{"compound": "LaZr2Ga2", "space_group": "I4/mmm", "system": "(100) surface, 4.3 Å film", "method": "HSE06 hybrid DFT", "mean density of states in a window of roughly ±0.2 eV centred on EF [states/eV per atom]": 1.322}
{"compound": "Ir5NbTa4(110)", "space_group": "P4/mmm, No. 123", "system": "t_film = 8.1 Å", "method": "DFT (PBEsol)", "remark": "doubtful", "mean density of states in a window of roughly ±0.2 eV centred on EF [states/eV per atom]": 0.919}